Task: estimate the HSE06 result for defect complex of an oxygen vacancy and an added sulfur atom near the a-HfO$_{2}$/a-InGaZnO$_{4}$ heterointerface (0.8 Å into the amorphous InGaZnO4 from interface 1) (remark: one site in one model; the glass itself may hold the carrier; includes a wider rearrangement of the stack; this method missed its lab check).
Answer: Fermi level above the amorphous InGaZnO$_{4}$ VBM at which charge states +2 and 0 have equal formation energy 2.60 eV

Q: What does HSE06 give for defect complex of an oxygen vacancy and an added sulfur atom near the a-Al$_{2}$O$_{3}$/a-InGaZnO$_{4}$ heterointerface (1.2 Å into the amorphous Al2O3 from interface 1) (remark: one site in one model; a metastable level; this method missed its lab check)?
A: The Fermi level above the amorphous InGaZnO$_{4}$ VBM at which charge states +2 and +1 have equal formation energy is 1.55 eV.

Task: estimate the r²SCAN result for V_O with added H near the a-SiO$_{2}$/a-InGaZnO$_{4}$ interface (model 2) (6.6 Å into the amorphous InGaZnO4 from interface 1) (remark: one site in one model; one charge is only metastable; the glass itself may hold the carrier; the passivant doesn't stay bonded at the defect; includes a wider rearrangement of the stack; its depth differs with its charge; the same calculation in HSE06 missed its lab check).
Answer: Fermi level above the amorphous InGaZnO$_{4}$ VBM at which charge states +3 and +1 have equal formation energy 1.98 eV